First-principles data

compound  space group  case  method  remark  result
orthorhombic C5Si3Ti2  Imm2  -  r²SCAN  -  formation enthalpy -0.27 eV per atom
tetragonal NbAsO5 (niobium oxide arsenate)  P4/n  -  r²SCAN  doubtful: two programs disagree under PBEsol  κ_l,avg (300 K) 9.535 W/m-K; 300 K lattice thermal conductivity (LTC) transverse to the c axis 11.18 W/m-K; average lattice thermal conductivity of the isotopically pure crystal at 300 K 9.544 W/m-K
orthorhombic Mo5Si  Cmmm  -  HSE06  -  N(E) within ~0.4 eV of E_F 0.631 states/eV per atom; maximum phonon frequency at Γ (simulation cell) 320.5 1/cm
tetragonal FeIr3  P4/mmm  (001) plane strained biaxially by +0.75%  vdW-DF-C09  -  N(E) within ~0.4 eV of E_F 1.084 states/eV per atom; maximum site-projected spin moment 2.292 μ_B
orthorhombic BiMg4Sb3Sr2  Amm2  -  r2SCAN+rVV10  doubtful: it includes the strain energy of another functional's geometry  mixing enthalpy with respect to I4/mmm SrMg2Bi2 and I4/mmm SrMg2Sb2 0.709 meV atom⁻¹
tetragonal MgN2Ta  I4_1/amd  -  GGA-PBEsol  without LO-TO splitting  maximum zone-center phonon frequency (no LO-TO splitting) 590 1/cm
Al2NP  R3m  -  rev-vdW-DF2  -  formation enthalpy -0.77 eV per atom
Y3Zn2CdIn6  C2/m  +2% uniaxial strain along [010]  PET-OMAD-S (machine-learned potential)  -  lowest ω_opt(Γ) (< 0 if imaginary) 28.02 1/cm
monoclinic SSeSi  P2/m  -  rVV10  -  formation enthalpy -0.41 eV per atom
trigonal CrNZr2  P-3m1  -  LDA  -  magnetization M 0.00 μB per atom
orthorhombic Ag3AuLa2Si4  C222  -  PET-OMat-S (machine-learned potential)  -  bulk modulus K 96 GPa
monoclinic Al4N3Sb  Pm  -  r²SCAN  -  lowest ω_opt(Γ) (< 0 if imaginary) 97.57 1/cm
tetragonal Au3MoZn2  P4/mmm  -  PBEsol+DMFT  -  theoretical E_g 0.00 eV
tetragonal IrRu3Sc6Tl2  I4mm  -  SG4  -  N(E) within ~0.4 eV of E_F 0.413 states/eV per atom; mixing enthalpy with respect to P4/mmm Sc3Ru2Tl and P4/mmm Sc3Ir2Tl -13.16 meV atom⁻¹
tetragonal ordered Sc0.875In0.125N  P4/mmm  -  PET-OMAD-S (machine-learned potential)  without LO-TO splitting  maximum zone-center phonon frequency (no LO-TO splitting) 621 1/cm
hexagonal IrLa  P6_3/mmc  -  GGA-PBEsol  -  formation enthalpy -0.62 eV per atom